Computed values

amorphous InGaZnO4 of low density (5.53 g/cm³), O atom (neighbours In at 2.06 Å (which has 5 O), In at 2.08 Å (5 O), In at 2.11 Å (5 O); 2.65 Å from the defect) at interstitial H (charge 0; as H on metal; nearest metals In at 2.1 Å, In at 2.7 Å, In at 2.8 Å, Zn at 3.0 Å and In at 3.4 Å) by LAK on r²SCAN geometries (remark: a learned potential made the glass; this form is never the stable one in HSE06) => s-projected atomic spin population (PAW sphere) 0.001 electrons, atomic p spin population (PAW sphere) 0.022 electrons